Simulation summary

1. Ni₂CuAl₄(112̄0) slab in R3m, 6.9 Å thick film: vdW-DF2 workfunction 4.51 eV
2. Ir₂AuZn₃(110) slab in P4/mmm, 4.4 Å thick film: r²SCAN workfunction 4.81 eV